Calculated properties

Nb on Mg's site in MgO (space group Fm-3m) (charge +1, spin 1, about D4h symmetry, nucleus: O with 5 Mg at 2.06 to 2.13 Å and 1 Nb at 2.18 Å, 2.18 Å from the atom with the most spin, mean of 2 alike) was studied in PBEsol on HSE06 geometries, where its isotropic hyperfine interaction with the oxygen-17 nucleus equals 0.98 MHz, its uniaxial hyperfine constant b of the oxygen-17 nucleus (A∥ = a + 2b) equals 3.31 MHz, its ¹⁷O nuclear quadrupole coupling e²Qq/h equals -1.05 MHz and its net spin within the atom's Voronoi cell equals 0.106 electrons.

The S_O–Zr_Si complex in alpha-quartz silicon(IV) oxide (space group P3221) (charge -1, spin 1/2, about C1 symmetry, nucleus: O with 2 Si at 1.61 to 1.62 Å, 3.49 Å from the atom with the most spin) was studied in DD-PBE0 on HSE06 geometries, where its isotropic hyperfine interaction with the oxygen-17 nucleus equals -9.65 MHz, its uniaxial hyperfine constant b of the oxygen-17 nucleus (A∥ = a + 2b) equals -0.85 MHz, its ¹⁷O nuclear quadrupole coupling e²Qq/h equals -5.59 MHz and its net spin within the atom's Voronoi cell equals 0.023 electrons.

The Hf_Al–Hf_Al complex in α-aluminum(III) oxide (charge 0, spin 1, about Ci symmetry, nucleus: O with 3 Al at 1.84 to 2.11 Å and 1 Hf at 2.11 Å, 2.11 Å from the atom with the most spin, mean of 2 alike) was studied in r²SCAN on HSE06 geometries (remark: the ground state is unsure; in a test radical the isotropic part was over 25% off the all-electron value), where its isotropic hyperfine interaction with the oxygen-17 nucleus equals -3.83 MHz and its uniaxial hyperfine constant b of the oxygen-17 nucleus (A∥ = a + 2b) equals -2.29 MHz.

The C_O–Ga_Zr complex in monoclinic zirconium(IV) oxide (space group P21/c) (charge +2, spin 1/2, on the O site with 3 Zr at a mean 2.09 Å, about C1 symmetry, nucleus: O with 1 C at 1.34 Å and 2 Zr at 2.18 to 2.22 Å, 1.34 Å from the atom with the most spin) was studied in r²SCAN on HSE06 geometries (remark: in a test radical the isotropic part was over 25% off the all-electron value), where its isotropic hyperfine interaction with the oxygen-17 nucleus equals -15.2 MHz and its uniaxial hyperfine constant b of the oxygen-17 nucleus (A∥ = a + 2b) equals -13.3 MHz.

The Ga_Hf–W_Hf complex in ordered Hf0.5Zr0.5O2 (space group Pc) (polar orthorhombic phase, Hf and Zr in alternate (001) planes, charge -2, spin 3/2, about C1 symmetry, nucleus: O with 1 Zr at 2.11 Å, 1 Hf at 2.12 Å and 1 W at 2.12 Å, 2.12 Å from the atom with the most spin) was studied in PBEsol on HSE06 geometries, where its isotropic hyperfine interaction with the oxygen-17 nucleus equals 1.14 MHz, its uniaxial hyperfine constant b of the oxygen-17 nucleus (A∥ = a + 2b) equals 1.52 MHz and its net spin within the atom's Voronoi cell equals 0.097 electrons.

Within PBEsol on HSE06 geometries, the F_O–N_O complex in zircon (ZrSiO4) (charge +1, spin 1/2, about Cs symmetry, nucleus: O with 1 Si at 1.62 Å and 2 Zr at 2.13 to 2.28 Å, 2.85 Å from the atom with the most spin, mean of 2 alike) is found to have an isotropic hyperfine interaction with the oxygen-17 nucleus of -1.27 MHz, a uniaxial hyperfine constant b of the oxygen-17 nucleus (A∥ = a + 2b) of -3.29 MHz, a ¹⁷O nuclear quadrupole coupling e²Qq/h of -2.44 MHz and a net spin within the atom's Voronoi cell of 0.019 electrons.

The C_O–In_Hf complex in monoclinic hafnium(IV) oxide (space group P21/c) (charge 0, spin 1/2, on the O site with 3 Hf at a mean 2.08 Å, about C1 symmetry, nucleus: O with 3 Hf at 2.05 to 2.10 Å, 2.82 Å from the atom with the most spin) was studied in DFT-HSE06, where its isotropic hyperfine interaction with the oxygen-17 nucleus equals -8.72 MHz, its uniaxial hyperfine constant b of the oxygen-17 nucleus (A∥ = a + 2b) equals -3.52 MHz, its ¹⁷O nuclear quadrupole coupling e²Qq/h equals -0.87 MHz, its nuclear quadrupole coupling asymmetry η equals 0.88, its net spin within the atom's Voronoi cell equals 0.022 electrons and its local s-channel spin population (PAW-sphere projection) equals 0.001 electrons.

The Si_Ge–V_Ge complex in tetragonal germanium(IV) oxide (charge -2, spin 1, about C1 symmetry, nucleus: O with 1 Si at 1.80 Å and 1 Ge at 1.93 Å, 4.16 Å from the atom with the most spin) was studied in r²SCAN on HSE06 geometries (remark: in a test radical the isotropic part was over 25% off the all-electron value), where its isotropic hyperfine interaction with the oxygen-17 nucleus equals -52.4 MHz and its uniaxial hyperfine constant b of the oxygen-17 nucleus (A∥ = a + 2b) equals -61.0 MHz.

Within DD-PBE0 on HSE06 geometries, the Ag_Zn–V_O complex in wurtzite zinc monoxide (charge 0, spin 1/2, about Cs symmetry, nucleus: O with 4 Zn at 1.95 to 1.99 Å, 3.49 Å from the atom with the most spin, mean of 2 alike) (remark: this charge is never the stable one) is found to have an isotropic hyperfine interaction with the oxygen-17 nucleus of -16.2 MHz, a uniaxial hyperfine constant b of the oxygen-17 nucleus (A∥ = a + 2b) of -5.18 MHz, a ¹⁷O nuclear quadrupole coupling e²Qq/h of -0.71 MHz and a net spin within the atom's Voronoi cell of 0.032 electrons.

The La_Hf–Si_Hf complex in zircon-type hafnium(IV) silicate (charge -2, spin 1/2, about C1 symmetry, nucleus: O with 2 Si at 1.64 to 1.77 Å and 1 La at 2.41 Å, 1.77 Å from the atom with the most spin) was studied in DD-PBE0 on HSE06 geometries, where its isotropic hyperfine interaction with the oxygen-17 nucleus equals -46.2 MHz, its uniaxial hyperfine constant b of the oxygen-17 nucleus (A∥ = a + 2b) equals -9.01 MHz, its ¹⁷O nuclear quadrupole coupling e²Qq/h equals -5.06 MHz and its net spin within the atom's Voronoi cell equals 0.055 electrons.

The Ge_Y–Ge_Y complex in C-type yttrium sesquioxide (charge +1, spin 1/2, on the Y site with 6 O at a mean 2.28 Å and the Y site with 6 O at a mean 2.28 Å, about C1 symmetry, nucleus: O with 1 Ge at 1.82 Å and 2 Y at 2.26 to 2.32 Å, 1.82 Å from the atom with the most spin) was studied in DFT-HSE06 (remark: this charge is never the stable one), where its isotropic hyperfine interaction with the oxygen-17 nucleus equals -47.6 MHz, its uniaxial hyperfine constant b of the oxygen-17 nucleus (A∥ = a + 2b) equals -15.2 MHz, its ¹⁷O nuclear quadrupole coupling e²Qq/h equals -5.42 MHz, its nuclear quadrupole coupling asymmetry η equals 0.33, its net spin within the atom's Voronoi cell equals 0.092 electrons and its local s-channel spin population (PAW-sphere projection) equals 0.006 electrons.

Co on Ti's site in rutile TiO2 (space group P42/mnm) (charge 0, spin 1/2, about C1 symmetry, nucleus: O with 1 Co at 1.89 Å and 2 Ti at 1.92 to 1.98 Å, 1.89 Å from the atom with the most spin, mean of 3 alike) was studied in PBEsol on HSE06 geometries (remark: a lower, rearranged state exists), where its isotropic hyperfine interaction with the oxygen-17 nucleus equals -2.30 MHz, its uniaxial hyperfine constant b of the oxygen-17 nucleus (A∥ = a + 2b) equals 4.78 MHz, its ¹⁷O nuclear quadrupole coupling e²Qq/h equals -4.86 MHz and its net spin within the atom's Voronoi cell equals 0.028 electrons.

Within DFT-HSE06, the Cl_O–Li_Ga complex in β-gallium sesquioxide (space group C2/m) (charge +1, spin 1, on the Ga site with 4 O at a mean 1.84 Å and the O site with 3 Ga at a mean 1.91 Å, about Cs symmetry, nucleus: O with 1 Li at 1.84 Å and 2 Ga at 1.89 to 1.99 Å, with the most spin, mean of 2 alike) is found to have an isotropic hyperfine interaction with the oxygen-17 nucleus of -30.7 MHz, a uniaxial hyperfine constant b of the oxygen-17 nucleus (A∥ = a + 2b) of -60.4 MHz, a ¹⁷O nuclear quadrupole coupling e²Qq/h of -11.7 MHz, a nuclear quadrupole coupling asymmetry η of 0.59, a net spin within the atom's Voronoi cell of 0.783 electrons and a local s-channel spin population (PAW-sphere projection) of 0.013 electrons.

Within r²SCAN on HSE06 geometries, Cu on La's site in hexagonal La2O3 (space group P-3m1) (charge -1, spin 1/2, about Cs symmetry, nucleus: O with 1 Cu at 2.12 Å and 5 La at 2.63 to 2.94 Å, 2.12 Å from the atom with the most spin) (remark: in a test radical the isotropic part was over 25% off the all-electron value) is found to have an isotropic hyperfine interaction with the oxygen-17 nucleus of -44.7 MHz and a uniaxial hyperfine constant b of the oxygen-17 nucleus (A∥ = a + 2b) of -20.4 MHz.